Computed values

| Formula | Symmetry | Case | Functional | Remark | Result |
|---|---|---|---|---|---|
| the reaction BO* → B* + O* on W(110) | - | - | RPBE//rev-vdW-DF2 | - | forward barrier Ea,fwd, referenced to the adsorbed reactant 1.09 eV |
| interstitial O in amorphous In-Zn oxide (In:Zn = 1:1) | - | at a site where it rests at charge 0 as a peroxide ion, with O bonded to Zn at 2.04 Å, In at 2.21 Å, Zn at 2.27 Å, and O bonded to Zn at 2.07 Å, In at 2.17 Å, Zn at 2.28 Å | DFT (r2SCAN) | a learned potential made the glass; not checked against measurements, and a related check on crystals missed; a single hole may be bound too weakly; one site in one model; in a larger cell the conduction band may take its electrons | effective electron–electron correlation energy U 0.01 eV |
| Al5W intermetallic | P6_322, No. 182 | DFT-r2SCAN optimised crystal structure | DFT (PBEsol) | - | (ρ₀λ)_a, constant mean free path 22.7 ×10⁻¹⁶ Ω m²; ρ₀λ product along c (constant mean free path approximation) 29.8 ×10⁻¹⁶ Ω m²; resistivity scaling figure of merit ρλ (constant-λ approximation, from orientation-averaged σ) 24.7 ×10⁻¹⁶ Ω m² |
| clean Si(001)-2×1 with one Sb atom at the nearest top-layer site of the same type, not bonded to the site | - | reaction Si2H6(g) → Si2H5* + H* (dissociative adsorption) at the two atoms of one dimer (bare Si and bare Si), 2.36 nm² surface cell | rev-vdW-DF2//r2SCAN+rVV10 | not checked against measurements | binding energy before reaction (negative if bound) -0.57 eV; reaction energy from separated reactants to product -2.37 eV |
| amorphous InGaZnO4 quenched at 3 K/ps | - | O atom (bonded to 2 In and 1 Ga at 1.79 to 2.19 Å), defect-free quenched configuration #7 | HSE06 on r2SCAN geometries | such values missed their lab check; a learned potential made the glass | oxygen-17 quadrupolar coupling C_Q 5.07 MHz |
| bare ruthenium(0001) | - | HfCl4 adsorbed on a full inhibitor layer of butylamine (bound by BuNH2 → C4H10N* + ½ H2; 2.5 per nm²), less one molecule per cell,, 1.57 nm² supercell, gas pressure 10 Pa | transition-state theory on rev-vdW-DF2//r2SCAN+rVV10 | not checked against measurements; with estimated vibrations | log10 of the equilibrium fractional coverage by the intact molecule at 250 °C, ignoring reactions 0.0 |
| intralayer interstitial C in free-standing monolayer SnS2 (1T phase) | - | - | hybrid DFT (HSE06) | depends on the cell's size; the same atoms are lower as another defect; not checked against measurements | formation energy when neutral (from graphite) 3.87 eV |
| second intermediate minimum on the reaction path for Si–N bond rupture by H2O with H2SO4 assistance in the water-solvated SiN_x model cluster SiF3-N(SiH3)2 | - | 3 further explicit waters, etchant at 1 mol/L, its parts already together, associative path; at this point: adduct | ωB97M-V/SMD//B3LYP-D4 | - | Si-N Wiberg bond order (bond to the leaving group) 0.45; IAO charge on the central Si atom 2.00 e; IAO atomic charge on the departing N atom -1.11 e; Wiberg bond order of the new Si–O bond 0.65 |
| H-terminated Si(100)-(2×1), one H per surface dimer atom | - | reaction Si-H* + Hf(NMe2)4 → Si-Hf(NMe2)3* + HNMe2 (Hf(NMe2)4 = tetrakis(dimethylamido)hafnium) at a full inhibitor layer of butylphosphonic acid (bound by BuPO3H2 + H* → PC4H10O3* + H2; 5.1 per nm²), 1.18 nm² supercell, gas pressure 10 Pa | transition-state theory on r2SCAN+rVV10 | not checked against measurements; a surface atom is drawn up, over an unknown barrier; from a constrained structure, not a true saddle; its electronic state is in doubt; other bonds change too; the final products' energy is unknown; with estimated vibrations | log10 of the net turnover frequency in s⁻¹ at 150 °C, neglecting competing reactions -73.8; log10 of the net turnover frequency in s⁻¹ at 250 °C, neglecting competing reactions -60.8; log10 of the net turnover frequency in s⁻¹ at 350 °C, neglecting competing reactions -51.8 |
| IrCp(CO)2 adsorbed on Ir(111) | - | - | r2SCAN+rVV10//rev-vdW-DF2 | the same calculation in rev-vdW-DF2 missed its lab check | energy of adsorption (negative = exothermic) -4.08 eV; formation energy ΔEf with respect to solid iridium and gaseous CH4, H2O and H2 7.54 eV |
| OH-terminated amorphous HfO2 (6.7 OH nm⁻²) | - | reaction O-[C4H12NSi]* + HfCl4 → O-HfCl3* + [C4H12NSi]Cl at a full inhibitor layer of bis(dimethylamino)dimethylsilane (bound by SiMe2(NMe2)2 + H* → SiC4H12N* + C2H7N; 1.7 per nm²), 1.19 nm² supercell | r2SCAN+rVV10 | an unconfirmed saddle; one patch of a glass that a learned potential made | r‡(Si–Cl) for the reacting atoms 2.39 Å; r‡(Hf–O) for the reacting atoms 1.98 Å; r‡(Si–O) for the reacting atoms 2.21 Å; r‡(Hf–Cl) for the reacting atoms 2.52 Å |
| isolated Mo adatom on Mo(110) with 0.25 ML of Ga substituted into the surface layer | - | - | transition-state theory on PBEsol with r2SCAN+rVV10's prefactor | not checked against measurements; the added element's arrangement is assumed | hopping rate per path in the easiest direction at 25 °C 3.3e-10 s⁻¹; hopping rate per path in the easiest direction at 100 °C 8.5e-06 s⁻¹; hopping rate per path in the easiest direction at 250 °C 0.89 s⁻¹; hopping rate per path in the easiest direction at 400 °C 540 s⁻¹ |
| Si(CH3)(N(C(CH3)(NCH(CH3)2))(CH(CH3)2)) adsorbed on Cu(111) | - | - | r2SCAN+rVV10//rev-vdW-DF2 | the same calculation in rev-vdW-DF2 missed its lab check | formation energy relative to CH4(g), SiH4(g), NH3(g) and H2(g) 6.39 eV |
| one CO2 molecule on free-standing monolayer h-BN with a triangular nine-atom hole (six B and three N) whose 9 rim atoms each carry one H | - | physisorbed configuration | r2SCAN+rVV10 | - | d_min(C_mol–B_sheet) 3.34 Å; d_min(O_mol–N_sheet) 3.16 Å; longest C-O bond length in the molecule 1.174 Å; maximum displacement d_max of any atom in the sheet 0.09 Å; total spin moment Ms 0.00 μ_B |
| the reaction Cu(hfac)(vtms)(g) + 3 Al(C2H5)3(g) → CuAl2(s) + Al(C2H5)2(hfac)(g) + vtms(g) + 7 C2H4(g) + 7/2 H2(g) | - | hfac: hexafluoroacetylacetonate, vtms: vinyltrimethylsilane, SiC5H12 | rev-vdW-DF2 | this method missed its lab check, putting depositions too far uphill | electronic reaction energy ΔEr 3.70 eV; thermodynamic driving force as ΔG of reaction at 200 °C, each gas at 1 bar -2.48 eV; thermodynamic driving force as ΔG of reaction at 300 °C, each gas at 1 bar -3.57 eV; thermodynamic driving force as ΔG of reaction at 400 °C, each gas at 1 bar -4.64 eV |
| zinc-blende GeSi | - | interstitial Ni, ordered approximant, zero net defect charge | HSE06 (partly with r2SCAN force constants) + T-matrix | not checked against measurements; the real, disordered material conducts heat much less well; rough, as an atom is too loosely held to be harmonic | ν_res for phonon scattering 1.6 THz |